DFT results

HfPd2Zn2 in C2/c was studied in r2SCAN, where its quadrupole coupling size (Pd) equals 58.5 MHz, its highest NQR line (Pd) equals 16.3 MHz, its field gradient Vzz (Zn) equals -1.05 ×10²¹ V/m², its field gradient's asymmetry (Zn) equals 0.63, its quadrupole coupling size (Zn) equals 3.11 MHz and its highest NQR line (Zn) equals 0.874 MHz.

Within r2SCAN+rVV10, Cs2NaAlBi2 in Ibam, no. 72 is found to have a quadrupole coupling size (Na) of 2.30 MHz, a highest NQR line (Na) of 1.15 MHz, a field gradient Vzz (Al) of 0.25 ×10²¹ V/m², a field gradient's asymmetry (Al) of 0.15, a quadrupole coupling size (Al) of 0.882 MHz and a highest NQR line (Al) of 0.263 MHz.

Mn2Ga2Ge in C2/m, no. 12 was studied in r2SCAN, where its quadrupole coupling size (Ga) equals 32.9 MHz, its highest NQR line (Ga) equals 16.5 MHz, its field gradient Vzz (Ge) equals 15.7 ×10²¹ V/m², its field gradient's asymmetry (Ge) equals 0.07, its quadrupole coupling size (Ge) equals 74.5 MHz and its highest NQR line (Ge) equals 12.4 MHz.

MgTaCo2 in P4/mmm, no. 123 was studied in r2SCAN, where its quadrupole coupling size (Ta) equals 803 MHz, its highest NQR line (Ta) equals 172 MHz, its field gradient Vzz (Co) equals -3.05 ×10²¹ V/m², its field gradient's asymmetry (Co) equals 0.00, its quadrupole coupling size (Co) equals 30.9 MHz and its highest NQR line (Co) equals 6.63 MHz.

Sc4MgRh3 in P4/mmm was studied in r2SCAN, where its quadrupole coupling size (Mg) equals 0.767 MHz and its highest NQR line (Mg) equals 0.230 MHz.

Ti2PtGa in P4/mmm, no. 123 was studied in r2SCAN, where its quadrupole coupling size (Ga) equals 25.1 MHz and its highest NQR line (Ga) equals 12.6 MHz.

MoCr2Ga in Ama2, no. 40 was studied in r2SCAN, where its quadrupole coupling size (Ga) equals 8.50 MHz and its highest NQR line (Ga) equals 4.26 MHz.

BaAl2Se4 in I422 was studied in r2SCAN+rVV10, where its quadrupole coupling size (Al) equals 2.15 MHz, its highest NQR line (Al) equals 0.610 MHz, its field gradient Vzz (Se) equals -13.3 ×10²¹ V/m² and its field gradient's asymmetry (Se) equals 0.39.

Within r2SCAN, Y2InSbO7 in Imma, no. 74 is found to have a quadrupole coupling size (Sb) of 151 MHz and a highest NQR line (Sb) of 44.1 MHz.

Within r2SCAN, MgZrAuIn in Pmmm, no. 47 is found to have a quadrupole coupling size (Zr) of 12.2 MHz, a highest NQR line (Zr) of 3.63 MHz, a field gradient Vzz (In) of 16.3 ×10²¹ V/m², a field gradient's asymmetry (In) of 0.62, a quadrupole coupling size (In) of 304 MHz and a highest NQR line (In) of 49.0 MHz.

TiCoPt6 in P4/mmm was studied in r2SCAN, where its quadrupole coupling size (Co) equals 9.25 MHz and its highest NQR line (Co) equals 1.98 MHz.

SrMnCr2O8 in P-3m1 was studied in r2SCAN+U, where its quadrupole coupling size (Mn) equals 18.3 MHz, its highest NQR line (Mn) equals 5.50 MHz, its field gradient Vzz (Cr) equals 1.88 ×10²¹ V/m², its field gradient's asymmetry (Cr) equals 0.00, its quadrupole coupling size (Cr) equals 6.81 MHz and its highest NQR line (Cr) equals 3.41 MHz.

Within r2SCAN+U, Ca2CuWO6 in P21/c, no. 14 is found to have a quadrupole coupling size (Cu) of 121 MHz, a highest NQR line (Cu) of 60.4 MHz, a field gradient Vzz (W) of 12.7 ×10²¹ V/m² and a field gradient's asymmetry (W) of 0.21.

D019 ZrNi3 in P63/mmc was studied in r2SCAN, where its quadrupole coupling size (Ni) equals 12.9 MHz and its highest NQR line (Ni) equals 7.29 MHz.

Within r2SCAN, Ba3CaNb2O9 in P-3m1 is found to have a quadrupole coupling size (Nb) of 11.3 MHz and a highest NQR line (Nb) of 1.88 MHz.

BaRu4B4 in P42/n, no. 86 was studied in r2SCAN, where its quadrupole coupling size (Ru) equals 88.3 MHz, its highest NQR line (Ru) equals 24.2 MHz, its field gradient Vzz (B) equals 1.31 ×10²¹ V/m², its field gradient's asymmetry (B) equals 0.46, its quadrupole coupling size (B) equals 1.28 MHz and its highest NQR line (B) equals 0.664 MHz.

Within r2SCAN, NaBrF6 in R-3 is found to have a quadrupole coupling size (Br) of 1.81 MHz, a highest NQR line (Br) of 0.904 MHz, a field gradient Vzz (F) of 20.4 ×10²¹ V/m² and a field gradient's asymmetry (F) of 0.04.

CsNaSeO4 in P63, no. 173 was studied in r2SCAN, where its quadrupole coupling size (Na) equals 1.27 MHz, its highest NQR line (Na) equals 0.635 MHz, its field gradient Vzz (Se) equals 0.47 ×10²¹ V/m² and its field gradient's asymmetry (Se) equals 0.00.

TlAgSbBr5 in C2/c was studied in r2SCAN+rVV10, where its quadrupole coupling size (Sb) equals 76.4 MHz and its highest NQR line (Sb) equals 20.4 MHz.

Within r2SCAN, ordered CuSn0.5Si0.5As2 in I-4, no. 82 is found to have a quadrupole coupling size (As) of 83.8 MHz and a highest NQR line (As) of 47.3 MHz.

Within r2SCAN+rVV10, KNaPdTe2 in Cmc21 is found to have a quadrupole coupling size (Na) of 1.70 MHz and a highest NQR line (Na) of 0.938 MHz.

Within r2SCAN, ZnCrPa2O8 in C2/m, no. 12 is found to have a quadrupole coupling size (Cr) of 34.0 MHz and a highest NQR line (Cr) of 17.8 MHz.

molybdenum(III) bromide (MoBr3) in P63/mcm, no. 193 was studied in r2SCAN+U+rVV10, where its quadrupole coupling size (Br) equals 213 MHz and its highest NQR line (Br) equals 108 MHz.

C7H8ClCuN3O2 in P-1, no. 2 was studied in r2SCAN+rVV10, where its quadrupole coupling size (Cl) equals 19.5 MHz and its highest NQR line (Cl) equals 10.6 MHz.

Within r2SCAN, TaCoRu2 in P4/mmm, no. 123 is found to have a quadrupole coupling size (Co) of 31.9 MHz, a highest NQR line (Co) of 6.83 MHz, a field gradient Vzz (Ru) of 2.67 ×10²¹ V/m², a field gradient's asymmetry (Ru) of 0.01, a quadrupole coupling size (Ru) of 29.7 MHz and a highest NQR line (Ru) of 8.90 MHz.

ZrNi2Cu in Pmmn was studied in r2SCAN, where its quadrupole coupling size (Ni) equals 3.47 MHz, its highest NQR line (Ni) equals 1.76 MHz, its field gradient Vzz (Cu) equals 4.70 ×10²¹ V/m², its field gradient's asymmetry (Cu) equals 0.24, its quadrupole coupling size (Cu) equals 25.0 MHz and its highest NQR line (Cu) equals 12.6 MHz.

Within r2SCAN, Sr2LaAg2 in P4/mbm is found to have a quadrupole coupling size (La) of 15.9 MHz, a highest NQR line (La) of 3.41 MHz, a field gradient Vzz (Ag) of -3.85 ×10²¹ V/m² and a field gradient's asymmetry (Ag) of 0.09.

Within r2SCAN, CaAuAl in P4/nmm, no. 129 is found to have a quadrupole coupling size (Al) of 0.189 MHz and a highest NQR line (Al) of 0.057 MHz.

Within r2SCAN+U, chromium antimonate (CrSbO4) in I41md, no. 109 is found to have a quadrupole coupling size (Sb) of 82.6 MHz and a highest NQR line (Sb) of 22.1 MHz.

Ba2Ca2Sb2F in I4/mmm, no. 139 was studied in r2SCAN+rVV10, where its quadrupole coupling size (Ca) equals 2.32 MHz, its highest NQR line (Ca) equals 0.498 MHz, its field gradient Vzz (Sb) equals -0.29 ×10²¹ V/m², its field gradient's asymmetry (Sb) equals 0.00, its quadrupole coupling size (Sb) equals 3.86 MHz and its highest NQR line (Sb) equals 1.16 MHz.

Within r2SCAN, Zr3BBi in Cmcm is found to have a quadrupole coupling size (Bi) of 126 MHz and a highest NQR line (Bi) of 20.7 MHz.

Within r2SCAN, GdCl3 in P63/m is found to have a quadrupole coupling size (Cl) of 10.7 MHz and a highest NQR line (Cl) of 5.48 MHz.